Computed values

When Ba₂SrRu₃O₉ (P4/mmm) is calculated with PBEsol, the magnetic moment is 0.27 μB/atom.
We ran TPSS on VPtTe4 (P2/m) and found that its magnetic moment is 0.28 μB/atom.
When TaTi₂N₃ (P-6m2) is calculated with r²SCAN, the magnetic moment is 0.31 μB/atom.
When Cr₄C₃N (Pm-3m) is calculated with r²SCAN (remark: not the ground state), the magnetic moment is 1.02 μB/atom.